First-principles data

When Co1 Ge1 Ni1 Si3 (R3m, No. 160) is calculated with DFT (PBEsol), the DOS near E_F (about ±0.2 eV) is 0.209 states/eV per atom.

When the (100) surface plane of Co1 Fe1 Ni1 (Imm2, No. 44) (film thickness 3.6 Å) is calculated with DFT (LDA) (remark: doubtful), the DOS near E_F (about ±0.2 eV) is 1.329 states/eV per atom, the spin polarization near the Fermi level is -70.11 % and the maximum atom-resolved spin moment is 2.704 μ_B.

We ran LDA (VWN) on the (112̄0) surface plane of hcp Fe (P6₃/mmc, No. 194) (film thickness 7.3 Å) (remark: doubtful) and found that its DOS near E_F (about ±0.2 eV) is 2.186 states/eV per atom.

When the (010) surface of WMo3 (Immm) (4.4 Å film) is calculated with DFT (PBE), the DOS near E_F (about ±0.2 eV) is 1.034 states/eV per atom.

We ran PBE+rVV10L on the (0001) surface plane of Hf3 Sb1 (P6₃/mmc, No. 194) (film thickness 5.1 Å) and found that its DOS near E_F (about ±0.2 eV) is 1.152 states/eV per atom.

We ran DFT (PBEsol) on the (001) surface of NbS2 (I41/amd) (4.8 Å film) (remark: doubtful) and found that its DOS near E_F (about ±0.2 eV) is 0.430 states/eV per atom.

When B2 Fe1 Ni1 (Amm2, No. 38) is calculated with DFT (PBEsol), the DOS near E_F (about ±0.2 eV) is 0.455 states/eV per atom, the average Fermi velocity is 3.009 10⁵ m/s, the spin polarization near the Fermi level is 6.23 % and the maximum atom-resolved spin moment is 0.897 μ_B.

When the (001) surface plane of Au3 Bi1 (Pmmn, No. 59) (film thickness 12.3 Å) is calculated with PBE+D4 (remark: doubtful), the DOS near E_F (about ±0.2 eV) is 0.366 states/eV per atom.

When the (100) surface plane of Li1 Ni1 P1 (P4/nmm, No. 129) (film thickness 7.5 Å) is calculated with DFT (PBE), the DOS near E_F (about ±0.2 eV) is 0.590 states/eV per atom.

We ran LDA (VWN) on the (100) surface plane of Al2 Ni1 Pt1 (Pmn2₁, No. 31) (film thickness 8.3 Å) and found that its DOS near E_F (about ±0.2 eV) is 0.447 states/eV per atom.

We ran DFT (PBE) on the (11-20) surface of α-Ti (P63/mmc) (4.4 Å film) and found that its DOS near E_F (about ±0.2 eV) is 1.876 states/eV per atom.

When the (100) surface plane of tetragonal Fe₂As (P4/nmm, No. 129) (film thickness 7.3 Å) is calculated with DFT (r2SCAN), the DOS near E_F (about ±0.2 eV) is 0.699 states/eV per atom, the spin polarization near the Fermi level is -29.85 % and the maximum atom-resolved spin moment is 2.968 μ_B.

We ran DFT (PBE) on the (100) surface of PtAu5 (C2/m) (14.2 Å film) and found that its DOS near E_F (about ±0.2 eV) is 0.401 states/eV per atom.

When the (110) surface of Li3In (Fm-3m) (9.4 Å film) is calculated with DFT (PBEsol) (remark: doubtful), the DOS near E_F (about ±0.2 eV) is 0.437 states/eV per atom.

We ran DFT (PBEsol) on the (001) surface plane of C49-TiSi₂ (film thickness 7.2 Å) (remark: doubtful) and found that its DOS near E_F (about ±0.2 eV) is 0.460 states/eV per atom.

We ran DFT (PBE) on the (100) surface plane of Al1 Ge1 Na1 (P4/nmm, No. 129) (film thickness 10.5 Å) and found that its DOS near E_F (about ±0.2 eV) is 0.183 states/eV per atom.

We ran DFT (PBEsol) on the (0001) surface of NaBi3 (P63/mmc) (11.2 Å film) and found that its DOS near E_F (about ±0.2 eV) is 0.653 states/eV per atom.

When the (112̄0) surface plane of C1 Ti2 (R3̄m, No. 166) (film thickness 7.6 Å) is calculated with DFT (PBEsol), the DOS near E_F (about ±0.2 eV) is 1.027 states/eV per atom.

We ran vdW-DF-C09 on Pt1 Te1 (R3̄m, No. 166) and found that its DOS near E_F (about ±0.2 eV) is 0.477 states/eV per atom and its average Fermi velocity is 7.675 10⁵ m/s.

When the (110) surface of InPb4Te5 (I4/mmm) (9.6 Å film) is calculated with DFT (PBE), the DOS near E_F (about ±0.2 eV) is 0.213 states/eV per atom.

When Mo1 N1 Ta1 (P4/nmm, No. 129) is calculated with DFT (r2SCAN), the DOS near E_F (about ±0.2 eV) is 0.265 states/eV per atom.

We ran DFT (r2SCAN) on the (112̄0) surface plane of Au2 Ir1 Pt1 (P6̄m2, No. 187) (film thickness 5.5 Å) and found that its DOS near E_F (about ±0.2 eV) is 0.947 states/eV per atom.

We ran DFT (PBEsol) on the (110) surface plane of rock salt AlAs (film thickness 13.0 Å) (remark: doubtful) and found that its DOS near E_F (about ±0.2 eV) is 0.297 states/eV per atom.

We ran DFT (PBE) on the (101̄0) surface plane of N3 Sc2 V1 (P3̄m1, No. 164) (film thickness 13.3 Å) and found that its DOS near E_F (about ±0.2 eV) is 0.411 states/eV per atom.

We ran PBE+SOC on the (0001) surface of D019 Ti3In (P63/mmc) (9.5 Å film) and found that its DOS near E_F (about ±0.2 eV) is 1.673 states/eV per atom.

We ran PW91 on a slab cut parallel to the (010) plane of Ga8 Pt1 Zn1 (about 12 Å thick, orientation given in the ordered crystal's axes, with germanium in place of the outermost gallium) and found that its DOS near E_F (about ±0.2 eV) is 0.433 states/eV per atom.

We ran DFT (PBEsol) on a slab cut parallel to the (112̄0) plane of B2 Sc1 (t ≈ 11 Å, outermost Sc atoms replaced with Al) and found that its DOS near E_F (about ±0.2 eV) is 0.264 states/eV per atom.

When C1 N1 Nb2 (R3̄m, No. 166) is calculated with DFT (PBEsol), the DOS near E_F (about ±0.2 eV) is 0.311 states/eV per atom and the average Fermi velocity is 7.243 10⁵ m/s.

We ran DFT (PBE) on the (110) surface plane of B1 ZrN (film thickness 4.8 Å) and found that its DOS near E_F (about ±0.2 eV) is 0.589 states/eV per atom.

When Pt1 Se4 Sn1 (P2/m, No. 10) is calculated with PBE+D3(BJ) (remark: doubtful), the DOS near E_F (about ±0.2 eV) is 0.090 states/eV per atom.

When a slab cut parallel to the (001) plane of Co2 Cu1 Ni2 (about 12 Å thick, orientation given in the ordered crystal's axes, with iridium in place of the outermost cobalt) is calculated with DFT (PBEsol), the DOS near E_F (about ±0.2 eV) is 1.300 states/eV per atom, the spin polarization near the Fermi level is -41.61 % and the maximum atom-resolved spin moment is 1.691 μ_B.

We ran DFT (LDA) on the (100) surface of Ru3Pt (Imm2) (4.1 Å film) (remark: doubtful) and found that its DOS near E_F (about ±0.2 eV) is 1.588 states/eV per atom.